BiZr4Te3 (Pmmn) | r2SCAN+rVV10 | mean interband ε2 from 800 to 2500 nm 21
YAg$_{2}$Zn$_{9}$ (R$\bar{3}$m) | DFT (r2SCAN) | mean interband ε2 from 800 to 2500 nm 47
TiIrZn$_{3}$ (P2$_{1}$/m) | DFT (r2SCAN) | mean interband ε2 from 800 to 2500 nm 43
Ti$_{5}$NbC$_{6}$ (C2/m) | DFT (r2SCAN) | mean interband ε2 from 800 to 2500 nm 9.7